Y2Al3Si2 (space group C2/m) by r2SCAN → average QTAIM atomic volume of Y 15.7 Å3, average QTAIM atomic volume of Al 16.7 Å3, average QTAIM atomic volume of Si 25.9 Å3
tetragonal Nb5Si2As (space group I4/mcm) by r2SCAN → average QTAIM atomic volume of Nb 15.4 Å3, average QTAIM atomic volume of Si 16.3 Å3, average QTAIM atomic volume of As 20.1 Å3
orthorhombic ZrTiCuZn intermetallic (space group Pma2) by r2SCAN → average QTAIM atomic volume of Zr 16.4 Å3, average QTAIM atomic volume of Ti 11.6 Å3, average QTAIM atomic volume of Cu 18.2 Å3, average QTAIM atomic volume of Zn 19.1 Å3
orthorhombic yttrium bismuth iridium oxide (Y2BiIrO8) (space group Cmmm) by r2SCAN → average QTAIM atomic volume of Y 12.3 Å3, average QTAIM atomic volume of Bi 14.2 Å3, average QTAIM atomic volume of Ir 11.5 Å3, average QTAIM atomic volume of O 14.2 Å3
monoclinic Pd6Ag2Sn intermetallic (space group C2/m) by r2SCAN → average QTAIM atomic volume of Pd 16.2 Å3, average QTAIM atomic volume of Ag 15.7 Å3, average QTAIM atomic volume of Sn 15.4 Å3
pyrochlore Y2Ru2O7 by r2SCAN → average QTAIM atomic volume of Y 12.0 Å3, average QTAIM atomic volume of Ru 11.1 Å3, average QTAIM atomic volume of O 12.1 Å3
CsPa(AsO4)2 (space group P-3m1) by r2SCAN → average QTAIM atomic volume of Cs 38.6 Å3, average QTAIM atomic volume of Pa 15.8 Å3, average QTAIM atomic volume of As 8.3 Å3, average QTAIM atomic volume of O 18.8 Å3
HfNb6Sn6 (space group P6/mmm) by r2SCAN → average QTAIM atomic volume of Hf 18.2 Å3, average QTAIM atomic volume of Nb 16.9 Å3, average QTAIM atomic volume of Sn 25.4 Å3
Ti2MnAl3 (space group P63/mmc) by r2SCAN → average QTAIM atomic volume of Ti 13.0 Å3, average QTAIM atomic volume of Mn 21.2 Å3, average QTAIM atomic volume of Al 15.5 Å3
CaLa2Al9 (space group R-3m) by r2SCAN → average QTAIM atomic volume of Ca 15.2 Å3, average QTAIM atomic volume of La 23.7 Å3, average QTAIM atomic volume of Al 21.1 Å3
FeRuAl2 (space group P4/mmm) by r2SCAN → average QTAIM atomic volume of Fe 16.4 Å3, average QTAIM atomic volume of Ru 23.4 Å3, average QTAIM atomic volume of Al 5.8 Å3
trigonal sodium palladium fluoride (Na2PdF6) (space group P321) by r2SCAN → average QTAIM atomic volume of Na 8.3 Å3, average QTAIM atomic volume of Pd 10.4 Å3, average QTAIM atomic volume of F 16.3 Å3
monoclinic titanium tantalum carbide (TiTa2C2) (space group C2/c) by r2SCAN → average QTAIM atomic volume of Ti 9.5 Å3, average QTAIM atomic volume of Ta 15.0 Å3, average QTAIM atomic volume of C 11.9 Å3
tetragonal Sc4IrIn3 intermetallic (space group P4/mmm) by r2SCAN → average QTAIM atomic volume of Sc 12.6 Å3, average QTAIM atomic volume of Ir 26.4 Å3, average QTAIM atomic volume of In 30.1 Å3
tetragonal In2Ga9Sn intermetallic (space group P4/mmm) by r2SCAN → average QTAIM atomic volume of In 21.6 Å3, average QTAIM atomic volume of Ga 19.6 Å3, average QTAIM atomic volume of Sn 23.8 Å3
rhombohedral SrCa2Pd6PtB2 (space group R-3m) by r2SCAN → average QTAIM atomic volume of Sr 16.3 Å3, average QTAIM atomic volume of Ca 14.2 Å3, average QTAIM atomic volume of Pd 19.4 Å3, average QTAIM atomic volume of Pt 26.3 Å3, average QTAIM atomic volume of B 7.5 Å3